First-principles data

| compound | symmetry | case | functional | ZT_max (n-type, T = 600 K, κ$_{ph}$ scaled from 300 K) |
|---|---|---|---|---|
| Ba1 Hg1 Mg1 Sb2 | #62 | temperature: 300 | derived from AMSET without the carriers' screening of phonons (r2SCAN's bands fitted to HSE06's, with spin-orbit coupling), and from the phonons' Boltzmann equation (r2SCAN+rVV10) | 1.65 |
| Cd2 Mg1 O4 Zn1 | #74 | - | derived from AMSET without the carriers' screening of phonons (r2SCAN's bands fitted to HSE06's, with spin-orbit coupling), and from the phonons' Boltzmann equation (r2SCAN) | 0.050 |